First-principles data

DFT (r2SCAN) run on amorphous oxide with a metal composition of In:Ga:Zn = 4:1:1, O atom (bonded to 4 In at 2.06 to 2.24 Å), defect-free, quenched sample 1 (remark: such values missed their lab check; a learned potential made the glass) finished: oxygen-17 quadrupolar coupling C_Q = 2.08 MHz, ηQ = 0.88
r²SCAN with semicore states run on amorphous In-Zn mixed oxide with a molar In-to-Zn ratio of 1:2, O atom (bonded to 2 In and 2 Zn at 1.89 to 2.30 Å), defect-free, quenched sample 2 (remark: such values missed their lab check; a learned potential made the glass) finished: oxygen-17 quadrupolar coupling C_Q = -2.02 MHz
HSE06 on r²SCAN geometries run on non-crystalline Ga2O3, O atom (bonded to 3 Ga at 1.78 to 1.93 Å), defect-free, quenched sample 2 (remark: such values missed their lab check; a learned potential made the glass) finished: oxygen-17 quadrupolar coupling C_Q = 5.46 MHz
HSE06 on r²SCAN geometries run on amorphous oxide with a metal composition of In:Ga:Zn = 2:1:3, O atom (bonded to 2 In and 1 Zn; to 3 In and 1 Zn without the defect; 3.13 Å from the defect) at an O vacancy (charge 0; the missing O was bonded to 2 In and 2 Zn; nearest metals Zn at 1.6 Å, In at 1.7 Å, In at 2.4 Å, Zn at 2.4 Å and Zn at 3.7 Å) (remark: such values missed their lab check; a learned potential made the glass) finished: oxygen-17 quadrupolar coupling C_Q = -5.11 MHz
HSE06 on r²SCAN geometries run on melt-quenched amorphous InGaZnO4 (quench rate 270 K/ps), O atom (bonded to 2 Ga and 1 Zn; to 1 In, 1 Ga and 1 Zn without the defect; 3.92 Å from the defect) at an O vacancy holding one H (charge +1; as H on metal; the missing O was bonded to 1 In, 1 Ga and 2 Zn; nearest metals Zn at 1.6 Å, In at 2.2 Å, Zn at 2.6 Å, Ga at 3.1 Å and In at 3.4 Å) (remark: such values missed their lab check; a learned potential made the glass; includes a lasting rearrangement of the glass) finished: oxygen-17 quadrupolar coupling C_Q = 4.89 MHz
DFT (r2SCAN) run on amorphous In-Zn mixed oxide with a molar In-to-Zn ratio of 1:3, O atom (bonded to 1 In and 3 Zn; 2.80 Å from the defect) at interstitial H (charge +1; as a hydroxyl; nearest metals Zn at 2.3 Å, Zn at 2.4 Å, Zn at 2.5 Å, Zn at 2.6 Å and Zn at 2.7 Å) (remark: such values missed their lab check; a learned potential made the glass; the sign means little, as η is near 1) finished: oxygen-17 quadrupolar coupling C_Q = 0.94 MHz, ηQ = 0.99
r²SCAN with semicore states run on amorphous oxide with a metal composition of In:Ga:Zn = 3:1:2, O atom (bonded to 2 In, 1 Ga and 1 Zn at 1.95 to 2.43 Å), defect-free, quenched sample 2 (remark: such values missed their lab check; a learned potential made the glass) finished: oxygen-17 quadrupolar coupling C_Q = 2.59 MHz
HSE06 on r²SCAN geometries run on amorphous oxide with a metal composition of In:Ga:Zn = 1:2:1, O atom (bonded to 1 In and 2 Ga; 2.67 Å from the defect) at an O vacancy holding one H (charge -1; as H on metal; the missing O was bonded to 1 In, 2 Ga and 1 Zn; nearest metals Ga at 1.6 Å, In at 1.8 Å, Ga at 2.1 Å, Zn at 2.6 Å and Zn at 3.6 Å) (remark: such values missed their lab check; a learned potential made the glass; metals trap two of the electrons, and in HSE06 such forms are almost never as stable as charge +1) finished: oxygen-17 quadrupolar coupling C_Q = 6.36 MHz
LAK on r²SCAN geometries run on amorphous oxide with a metal composition of In:Ga:Zn = 2:2:1, O atom (bonded to 1 In, 2 Ga and 1 Zn at 1.90 to 2.22 Å), defect-free, quenched sample 3 (remark: such values missed their lab check; a learned potential made the glass) finished: oxygen-17 quadrupolar coupling C_Q = -2.72 MHz
HSE06 on r²SCAN geometries run on amorphous In-Ga mixed oxide with a molar In-to-Ga ratio of 3:1, O atom (bonded to 2 In and 1 Ga; 3.93 Å from the defect) at interstitial H (charge -1; as a hydroxyl; nearest metals In at 2.4 Å, In at 2.5 Å, In at 2.6 Å, Ga at 2.9 Å and In at 2.9 Å) (remark: such values missed their lab check; a learned potential made the glass; it may ionize in a larger cell; metals trap two of the electrons, and in HSE06 such forms are almost never as stable as charge +1; the sign means little, as η is near 1) finished: oxygen-17 quadrupolar coupling C_Q = 3.32 MHz
LAK on r²SCAN geometries run on amorphous Ga-Zn mixed oxide with a molar Ga-to-Zn ratio of 1:5, O atom (bonded to 4 Zn; 3.91 Å from the defect) at interstitial H (charge +1; as a hydroxyl; nearest metals Zn at 2.4 Å, Zn at 2.5 Å, Zn at 2.5 Å, Zn at 2.6 Å and Zn at 2.6 Å) (remark: such values missed their lab check; a learned potential made the glass) finished: oxygen-17 quadrupolar coupling C_Q = -2.43 MHz
DFT (r2SCAN) run on non-crystalline In2O3, O atom (bonded to 4 In; 3.98 Å from the defect) (the lower in coupling of 2 such) at an O vacancy holding one H (charge +1; as H on metal; the missing O was bonded to 3 In; nearest metals In at 2.3 Å, In at 2.7 Å, In at 2.8 Å, In at 2.8 Å and In at 3.6 Å) (remark: such values missed their lab check; a learned potential made the glass) finished: oxygen-17 quadrupolar coupling C_Q = -2.07 MHz, ηQ = 0.32
DFT (r2SCAN) run on amorphous oxide with a metal composition of In:Ga:Zn = 1:1:2, O atom (bonded to 2 Ga and 1 Zn; 2.60 Å from the defect) at interstitial H (charge -1; as H on metal; nearest metals Zn at 1.7 Å, Zn at 1.8 Å, Ga at 2.2 Å, Zn at 2.9 Å and Zn at 3.1 Å) (remark: such values missed their lab check; a learned potential made the glass; usually not the lowest form at this charge; includes a lasting rearrangement of the glass) finished: oxygen-17 quadrupolar coupling C_Q = 5.54 MHz, ηQ = 0.67
LAK on r²SCAN geometries run on amorphous Ga-Zn mixed oxide with a molar Ga-to-Zn ratio of 1:2, O atom (bonded to 2 Ga and 1 Zn at 1.89 to 1.92 Å), defect-free, quenched sample 1 (remark: such values missed their lab check; a learned potential made the glass) finished: oxygen-17 quadrupolar coupling C_Q = -3.20 MHz
DFT (r2SCAN) run on amorphous oxide with a metal composition of In:Ga:Zn = 5:1:6, O atom (bonded to 4 Zn; 3.12 Å from the defect) at interstitial H (charge +1; as a hydroxyl; nearest metals Zn at 2.6 Å, Zn at 2.6 Å, In at 2.6 Å, Zn at 2.8 Å and Zn at 2.8 Å) (remark: such values missed their lab check; a learned potential made the glass; includes a lasting rearrangement of the glass) finished: oxygen-17 quadrupolar coupling C_Q = -3.81 MHz, ηQ = 0.36
HSE06 on r²SCAN geometries run on amorphous oxide with a metal composition of In:Ga:Zn = 4:2:3, O atom (bonded to 1 In, 1 Ga and 2 Zn; 3.48 Å from the defect) at interstitial H (charge -1; as a hydroxyl; nearest metals Zn at 2.5 Å, In at 2.7 Å, In at 2.7 Å, In at 2.9 Å and Ga at 3.1 Å) (remark: such values missed their lab check; a learned potential made the glass; it may ionize in a larger cell; metals trap two of the electrons, and in HSE06 such forms are almost never as stable as charge +1) finished: oxygen-17 quadrupolar coupling C_Q = 2.47 MHz
LAK on r²SCAN geometries run on amorphous oxide with a metal composition of In:Ga:Zn = 5:1:3, O atom (bonded to 3 In and 1 Zn; 3.12 Å from the defect) at an O vacancy holding two H (charge +2; as one H on metal and a hydroxyl; the missing O was bonded to 3 In and 1 Zn; nearest metals In at 2.0 Å, In at 2.5 Å, In at 2.6 Å, Zn at 2.6 Å and In at 3.6 Å) (remark: such values missed their lab check; a learned potential made the glass) finished: oxygen-17 quadrupolar coupling C_Q = -1.24 MHz
HSE06 on r²SCAN geometries run on amorphous In-Zn mixed oxide with a molar In-to-Zn ratio of 1:5, O atom (bonded to 2 In and 2 Zn; 3.10 Å from the defect) at an O vacancy (charge +2; the missing O was bonded to 3 In; nearest metals In at 2.1 Å, In at 2.3 Å, In at 2.9 Å, Zn at 2.9 Å and Zn at 3.1 Å) (remark: such values missed their lab check; a learned potential made the glass; includes a lasting rearrangement of the glass) finished: oxygen-17 quadrupolar coupling C_Q = -2.32 MHz
LAK on r²SCAN geometries run on amorphous oxide with a metal composition of In:Ga:Zn = 3:1:1, O atom (bonded to 4 In at 2.12 to 2.27 Å), defect-free, quenched sample 1 (remark: such values missed their lab check; a learned potential made the glass) finished: oxygen-17 quadrupolar coupling C_Q = 1.99 MHz
DFT (r2SCAN) run on amorphous Ga-Zn mixed oxide with a molar Ga-to-Zn ratio of 5:1, O atom (bonded to 4 Ga; 2.98 Å from the defect) at an O vacancy holding one H (charge -1; as H on metal; the missing O was bonded to 2 Ga and 1 Zn; nearest metals Ga at 1.2 Å, Ga at 1.8 Å, Zn at 2.5 Å, Ga at 3.3 Å and Ga at 3.3 Å) (remark: such values missed their lab check; a learned potential made the glass; metals trap two of the electrons, and in HSE06 such forms are almost never as stable as charge +1) finished: oxygen-17 quadrupolar coupling C_Q = 2.14 MHz, ηQ = 0.20
DFT (r2SCAN) run on amorphous In-Ga-Zn oxide (In:Ga:Zn = 1:3:6), O atom (bonded to 2 In and 1 Zn at 1.90 to 2.11 Å), defect-free, quenched sample 3 (remark: such values missed their lab check; a learned potential made the glass) finished: oxygen-17 quadrupolar coupling C_Q = 5.98 MHz, ηQ = 0.52
HSE06 on r²SCAN geometries run on amorphous Ga-Zn mixed oxide with a molar Ga-to-Zn ratio of 2:1, O atom (bonded to 2 Ga and 1 Zn at 1.80 to 2.02 Å), defect-free, quenched sample 1 (remark: such values missed their lab check; a learned potential made the glass) finished: oxygen-17 quadrupolar coupling C_Q = 5.02 MHz
DFT (r2SCAN) run on amorphous oxide with a metal composition of In:Ga:Zn = 2:1:2, O atom (of a hydroxyl; neighbours Zn at 1.92 Å (which has 4 O), In at 2.18 Å (5 O); H at 0.990 Å; 0.99 Å from the defect) at interstitial H (charge +1; as a hydroxyl; nearest metals Zn at 2.4 Å, In at 2.5 Å, Ga at 2.5 Å, Ga at 2.5 Å and Zn at 2.6 Å) (remark: such values missed their lab check; a learned potential made the glass) finished: oxygen-17 quadrupolar coupling C_Q = -5.06 MHz, ηQ = 0.27